platinum dialuminide (PtAl$_2$) (space group #225), copper impurity atoms dissolved, element-rich limits at μ$_i$ = μ$_i$(pure element) or where a vacancy formation energy reaches zero, other compounds neglected by optB86b-vdW on r2SCAN geometries (remark: the same calculation in r2SCAN missed its lab check) → equilibrium activation energy of diffusion by Al vacancies, from its most stable site (Pt-rich) 1.88 eV, equilibrium activation energy of diffusion by Al vacancies, from its most stable site (Al-rich) 5.15 eV
purple plague (AuAl$_2$) (space group #225), hafnium impurity atoms dissolved, element-rich limits at μ$_i$ = μ$_i$(pure element) or where a vacancy formation energy reaches zero, other compounds neglected by RPBE on r2SCAN geometries (remark: the same calculation in r2SCAN missed its lab check) → equilibrium activation energy of diffusion by Al vacancies, from its most stable site (Au-rich) 1.57 eV, equilibrium activation energy of diffusion by Al vacancies, from its most stable site (Al-rich) 2.19 eV